Computed values

At the HSE06 on r2SCAN geometries level, an O atom (bonded to 1 In and 2 Ga; 2.38 Å from the defect) at an O vacancy (charge 0; the missing O was bonded to 2 Ga and 1 Zn; nearest metals Ga at 1.1 Å, Zn at 2.1 Å, Ga at 2.8 Å, Ga at 3.0 Å and Ga at 3.2 Å) in glassy InGaZnO4 (remark: such values missed their lab check; a learned potential made the glass) shows a ¹⁷O NMR quadrupolar coupling parameter C_Q of 5.52 MHz.

According to HSE06 on r2SCAN geometries, an O atom (bonded to 2 In and 1 Ga; 3.87 Å from the defect) at an O vacancy holding one H (charge +1; as H on metal; the missing O was bonded to 1 In, 1 Ga and 2 Zn; nearest metals Ga at 1.7 Å, Zn at 2.1 Å, In at 2.5 Å, Zn at 2.8 Å and Zn at 3.5 Å) in amorphous In-Ga-Zn-O (In:Ga:Zn = 4:2:3) (remark: such values missed their lab check; a learned potential made the glass) has a ¹⁷O NMR quadrupolar coupling parameter C_Q of -4.51 MHz.

According to r2SCAN, an O atom (bonded to 2 In and 2 Zn; 3.44 Å from the defect) at interstitial H (charge +1; as a hydroxyl; nearest metals Zn at 2.4 Å, Zn at 2.6 Å, Zn at 2.9 Å, In at 2.9 Å and In at 3.4 Å) in amorphous In-Ga-Zn-O (In:Ga:Zn = 1:1:2) (remark: such values missed their lab check; a learned potential made the glass) has a ¹⁷O NMR quadrupolar coupling parameter C_Q of 1.98 MHz and a quadrupole asymmetry parameter η of 0.76.